Calculated properties

PBEsol on HSE06 geometries run on monoclinic zirconium dioxide in P21/c, F(O)–Nb(Zr) center, charge 0, spin 1, on the O site with 3 Zr at a mean 2.09 Å, about C1 symmetry, nucleus: Zr with 7 O at 2.06 to 2.27 Å, 3.38 Å from the atom with the most spin (remark: hardly checked against measurements for such a metal; the isotropic part lacks core polarization) finished: b(⁹¹Zr) (axial hf coupling, A∥ = a + 2b) = 0.20 MHz
PBEsol on HSE06 geometries run on HfZrO4 in Pc, Sr on Hf's site next to Sr on Hf's site, polar orthorhombic phase, Hf and Zr in alternate (001) planes, charge -1, spin 1/2, about C1 symmetry, nucleus: Zr with 7 O at 2.02 to 2.29 Å, 3.99 Å from the atom with the most spin (remark: this charge is never the stable one; the isotropic part lacks core polarization) finished: b(⁹¹Zr) (axial hf coupling, A∥ = a + 2b) = -6.46 MHz